Calculated properties

Mg2SeTe in R3m by PET-MAD-S 1.6+D3(BJ) (machine-learned potential) => relative energy vs. the P3m1 polymorph 1.70 meV/atom
CuAl2AsS2 in I-4m2 by WC => E_f -0.68 eV atom⁻¹
NbCo3Si4 in R3 by r2SCAN => average volume per atom 12.2 Å^3/atom
LaTiN₂ in P4/mmm, no. 123, on the lattice of LaMoN2 by vdW-DF-C09 => N(E) within ~0.2 eV of E_F 0.502 states/eV per atom, mean magnitude of the group velocity on the Fermi surface 2.756 10⁵ m/s
W2IrNi in Pmm2 by PET-OMat-S (machine-learned potential) => average volume per atom 14.4 Å^3/atom
ZrTi₂AgN in P4/mmm, no. 123 by r2SCAN+D3(BJ)+SOC => average volume per atom 15.1 Å^3/atom
ordered Sn₀.₂₅Si₀.₂₅Ge₀.₅ in P4̄m2, no. 115, -2.25% biaxial strain in the (001) plane by SCAN => strain energy 10.26 meV/atom, mean in-plane stress σ_∥ (positive = tensile) -3.014 GPa
SrZnPd₂Ga in I4̄m2, no. 119 by rVV10 => N(E) within ~0.2 eV of E_F 0.434 states/eV per atom
Sr2AlNbO6 in I4/m, -1.2% uniaxial strain along [110] by r2SCAN (remark: doubtful) => computed electronic band gap 3.45 eV
HfScCu in P4/mmm, no. 123 by PBEsol => C44 45.72 GPa, unscreened plasma energy averaged over polarisation directions 3.616 eV, Drude plasma frequency for light polarized in the basal plane 3.979 eV, bare c-axis plasma frequency ω_p,c 2.752 eV, ρ × λ (directional average) 9.486 10⁻¹⁶ Ω m², ρλ figure of merit for basal-plane transport 8.017 10⁻¹⁶ Ω m²
Li₂SiSe₃ in Imm2, no. 44 by PBEsol => minimum optical phonon frequency ω_min at the Γ point (imaginary modes negative) 45.15 1/cm
PdSn in P63/mmc by r2SCAN (remark: without LO-TO splitting) => ω_max(Γ) 215 1/cm
Ba2N2Br in C2/c by PBEsol => N(E) within ~0.2 eV of E_F 0.448 states/eV per atom, VRH shear modulus G 21.13 GPa, E_Hill 54.09 GPa, Poisson's ratio (Hill) 0.280, v_L (polycrystal) 3.605 km/s, polycrystalline transverse sound velocity 1.994 km/s
VWMo₂Si₈ in P4/mmm, no. 123 by rev-vdW-DF2 => N(E) within ~0.4 eV of E_F 0.244 states/eV per atom
LuMnNO in P4/mmm, no. 123 by WC (remark: not the ground state) => magnetization M 1.14 μB per atom
YTaN₂O in Pmc2₁, no. 26 by PBEsol => minimum optical phonon frequency ω_min at the Γ point (imaginary modes negative) 88.87 1/cm, mean electronic dielectric constant ε_∞ 8.882, n_avg (long-wavelength limit, mean over directions) 2.980